We ran r2SCAN+rVV10 on an unsupported (001) nanosheet comprising 4 cationic layers of orthorhombic Pca21-ZrO$_{2}$ (polar axis along c, 1×2 supercell, 1 O²⁻ transferred from the negative to the positive surface per 53 Å²) (remark: not checked against measurements; it may have no barrier to the lower form; only metastable; the k-mesh can miss a band edge) and found that its ionization potential E$_{vac}$ − E$_{VBM}$ at the positively polarized surface is 6.46 eV, its IP (P⁻ surface) is 7.32 eV, its depth of the conduction band minimum below the vacuum level of the positive polar face is 3.22 eV, its EA (negative polar face) is 4.09 eV and its computed electronic band gap (counting any surface states) is 3.2 eV.

We ran HSE06 on r2SCAN+rVV10 geometries on a free-standing (010) film of 6 cation layers cut from monoclinic (P21/c) Hf0.5Zr0.5O2 (Hf and Zr in alternate planes, with 2 × (O replaced by NH) on each face per 27 Å² cell) (remark: this method missed its lab check; sensitive to the arrangement of H; the k-mesh can miss a band edge) and found that its IE from the bulk valence band edge (two-face mean) is 6.47 eV.

When a free-standing (110) film of 3 cation layers cut from polar orthorhombic (Pmn21) HfO2 (indexed on a 3.4 × 5.1 × 3.8 Å cell, bare) is calculated with r2SCAN+rVV10 (remark: not checked against measurements; the k-mesh can miss a band edge), the VBM depth below the mean vacuum level of the two faces is 6.80 eV, the mean of the top- and bottom-surface EAs is 2.71 eV and the computed electronic band gap (counting any surface states) is 4.1 eV.